With HLE17, we obtain for the (110) surface of InAlS2 (space group C2/m) (15.2 Å film) an electron affinity χ of 5.43 eV.